DFT results

Ga3P2As [Cc, No. 9], biaxial ε_∥ = -1%, (001) plane | PET-OMat-S (machine-learned potential) | average volume per atom: 21 Å^3/atom
ZrSnSi2O8 [Immm, No. 71], biaxial ε_∥ = -1.5%, (001) plane | CHGNet 0.3.0 (machine-learned potential) | average volume per atom: 10 Å^3/atom
ordered In0.75Ga0.25P [R3m, No. 160], -1% [0001] uniaxial strain | PBE | average volume per atom: 25 Å^3/atom
ordered WSe0.25Te1.75 [P3m1, No. 156] | rev-vdW-DF2 | average volume per atom: 25 Å^3/atom